Calculations on KCuGe (P213) with DFT-r2SCAN yield a formation energy of 0.00 eV per atom.
With DFT-r2SCAN, we obtain for B9C2N9 (Pm) a formation energy of -1.20 eV per atom.
Calculations on Sc$_3$Os$_2$Si$_3$ (#63) with DFT-r2SCAN yield a formation energy of -0.88 eV per atom.
With r²SCAN+rVV10, we obtain for BaIn2GeN4 (I-42m) a formation energy of -0.34 eV per atom.